Simulation summary

According to PBEsol+SOC, cubic BaSrUNiO6 (F-43m, no. 216) (remark: doubtful: the cell and its end members may not have kept one structure) has an energy of mixing from Ba2UNiO6 and Sr2UNiO6 in the Fm-3m structure of -32.86 meV/atom.